Computed values

We ran r2SCAN meta-GGA on vacancy-mediated migration of Ta in AlTi2N (P63/mmc) (on Al's site, paired with a vacancy of Al) and found that its net atomic charge of Ta from Bader analysis, lowest-energy state is -1.21 e, its magnetic moment of Ta in the lowest-energy state is 0.01 μ_B, its relaxation volume in the lowest-energy state is 2.2 Å³, its nearest tantalum-titanium separation in the lowest-energy state is 2.83 angstrom and its nearest tantalum-aluminum separation in the lowest-energy state is 2.95 angstrom. We ran r²SCAN on r²SCAN+rVV10 geometries on a surface Ta atom (bonded to H and 10 Ta, and to Si of the adsorbate; level with the adsorbate-free surface's top heavy atom) beside reacted SiHCl3 (split into ClSi (on Ta), H (on Ta) and 2 × Cl (on Ta)) on clean Ta(110) surface (coverage 0.81 per nm²) (remark: other products may be lower) and found that its Bader atomic charge q(Ta) in the electronic ground state is 0.24 e and its final-state partial charge on Ta from Bader analysis, including the charge of the core hole is -0.52 e. We ran r2SCAN meta-GGA on a Ta atom (bonded to 1 O at 2.15 Å and 5 N at 2.23 to 2.82 Å; in the electrode's outer plane) in a stack of amorphous Al2O3 sandwiched between TaN(001) electrodes (remark: one small model of the interface; the stack has a lower, rebuilt form) and found that its net atomic charge of Ta from Bader analysis of the ground state is 1.68 e. We ran r2SCAN meta-GGA on vacancy-mediated migration of Ta in NbB2 (niobium diboride) (P6/mmm) (on Nb's site, paired with a vacancy of Nb) and found that its net atomic charge of Ta from Bader analysis, lowest-energy state is 1.59 e, its magnetic moment of Ta in the lowest-energy state is 0 μ_B, its relaxation volume in the lowest-energy state is -5.0 Å³, its nearest tantalum-boron separation in the lowest-energy state is 2.41 angstrom and its nearest tantalum-niobium separation in the lowest-energy state is 3.08 angstrom.